Calculated properties

We ran PET-OMat-S (machine-learned potential) on the tungsten titanium silicide WTiSi2 (P2_1/m) and found that its K0 is 185 GPa. We ran PET-OMAD-S (machine-learned potential) on Ba2SrSeO6 (Fm-3m) and found that its K0 is 113 GPa. We ran SevenNet-l3i5 (machine-learned potential) on AgHfPd intermetallic (P4/nmm) and found that its K0 is 115 GPa. We ran SevenNet-l3i5 (machine-learned potential) on the titanium vanadium silicide Ti3VSi2 (Cmmm) (remark: doubtful: it relaxed to a cell whose proportions differ from the given one's by over 8%) and found that its K0 is 144 GPa. When Mg3CuNi2In3 intermetallic (P-62m) is calculated with MACE-MPA-0 (machine-learned potential), the K0 is 67 GPa. We ran PET-OMAD-S (machine-learned potential) on the magnesium tungsten selenide MgWSe4 (P2/c) and found that its K0 is 55 GPa. We ran PET-MAD-S 1.6+D3(BJ) (machine-learned potential) on the cesium rubidium gold iodide CsRbAuI (F-43m) and found that its K0 is 15 GPa. When Zn6HgS6Se (R3m) is calculated with DFT (PBEsol), the K0 is 73 GPa. We ran rev-vdW-DF2 on InAl3AsBi3 (Amm2) and found that its K0 is 41 GPa. We ran PET-MAD-S 1.6 (machine-learned potential) on the cadmium mercury zinc selenide Cd2HgZnSe4 (P-4m2) and found that its K0 is 50 GPa. We ran DFT (PBEsol) on the sodium barium thallium iodide NaBa2TlI6 (R3) and found that its K0 is 14 GPa. We ran DFT (PBEsol) on the titanium platinum aluminum antimonide Ti2Pt2AlSb (I-42d) and found that its K0 is 151 GPa.